Simulation summary

## w-AlN, germanium substitutional on aluminum complexed with hydrogen at an interstitial site, in the q = 0 charge state
r2SCAN results
remark: such values missed their lab check, which had only other elements
Al 2p initial-state CLS (binding-energy scale, perfect-crystal reference) of one atom at a distance of 4.6 Å from the defect centre: -0.14 eV